Ti₃Fe₂Pd (space group P4/mmm, no. 123) by HSE06 hybrid DFT → cell volume per atom 13.6 A^3/atom